DFT results

CdNi12O16H10F4 [No. 12] | r2SCAN+U | bulk modulus 89 GPa
MnAl2O5 [C2/c] | r2SCAN meta-GGA | bulk modulus 233 GPa
SnPbP4N8 [No. 160] | r2SCAN+rVV10 | bulk modulus 88 GPa
intermetallic MgIrZn [No. 74] | r2SCAN meta-GGA | bulk modulus 140 GPa